crystal, space group, system, theory, remark, result
ScAuAl4Ge2(0001) slab, R-3m, "outermost layer half a plane of Sc, subsurface Ge", r2SCAN, -, tensile surface stress τ averaged over in-plane directions -0.2 N/m
Ir3Si5, P21/c, -, r2SCAN with HSE06 band edges, -, p-type Fermi-level pinning energy relative to the valence band maximum 0.05 eV; depth of the n-type pinning level below E_C 0.26 eV
Au2InAlTe4(102) slab, I-4, "outermost layer Te, subsurface Au2InAlTe3, from the bulk band edges", HSE06, -, EA 4.59 eV
CuInSeS, Cc, "vacancy on the copper sublattice, in the growth environment that most promotes this defect", r2SCAN with HSE06 band edges, -, formation energy for E_F in the middle of the band gap 0.25 eV
CuAu-type InGaP2, -, vacancy on the phosphorus sublattice, HSE06, -, (+/0) donor level above the valence band 1.27 eV; (+/0) donor level below the conduction band 0.49 eV
C12H10O2PbS2(001) slab, P21/c, "outermost layer H, subsurface H (out of HO), half a plane of H2C4, O (out of HO), C and C", r2SCAN+rVV10, -, energy of occupied surface states above the valence band maximum 0.15 eV; tensile surface stress τ averaged over in-plane directions 0.1 N/m
periclase (magnesium oxide), -, hydrogen interstitial, r2SCAN with HSE06 band edges, -, photoluminescence linewidth at room temperature for recombination of a valence-band hole with the defect in charge state -1 0.85 eV
CdGaSbSe, R3m, manganese-for-gallium substitution, r2SCAN+rVV10 with HSE06 band edges, -, unpaired electron number in the q = 0 state 4; unpaired electron number in the q = -1 state 5
HgCd4O5(101) slab, C2/m, "outermost layer HgCd4O5, subsurface HgCd4O5", r2SCAN, -, "surface relaxation Δz of the outer O atoms (relative to the slab center, outward positive) 0.00 Å; surface relaxation Δz of the outer Cd atoms (relative to the slab center, outward positive) -0.04 Å; surface relaxation Δz of the outer Hg atoms (relative to the slab center, outward positive) 0.09 Å"
K8At5Br3, R-3m, selenium-for-bromine substitution, r2SCAN+rVV10 with HSE06 band edges, further charges may be stable, "spectral width of the emission at room temperature (e⁻ capture, initial q = 0) 0.37 eV"
MgCN2, P63/mmc, N vacancy, r2SCAN with HSE06 band edges, -, photoluminescence linewidth at room temperature for recombination of a valence-band hole with the defect in charge state 0 0.91 eV
NaFe(SO4)F·2H2O(100) slab, P21/m, "outermost layer 2 H, subsurface Na", r2SCAN+U, -, tensile surface stress τ averaged over in-plane directions 0.0 N/m
CuGaTeS, I-42d, random alloy, r2SCAN+rVV10, -, average Cu–Te nearest-neighbor distance 2.56 Å; average Cu–S nearest-neighbor distance 2.31 Å; average Ga–Te nearest-neighbor distance 2.59 Å; average Ga–S nearest-neighbor distance 2.34 Å
BaMnSbF(100) slab, P4/nmm, "outermost layer BaMnSbF, subsurface BaMnSbF", r2SCAN+rVV10, -, energy of occupied surface states above the valence band maximum 0.22 eV; tensile surface stress τ averaged over in-plane directions -0.1 N/m
YNi4As2(100) slab, P42/mnm, "outermost layer half a plane of Y, subsurface Ni", r2SCAN, -, vacuum work function 2.96 eV
CaIn2F8, C2/m, antisite calcium on the indium sublattice, DD-RSH-CAM, -, (0/−) acceptor level above the valence band 4.52 eV; (0/−) acceptor level below the conduction band 6.57 eV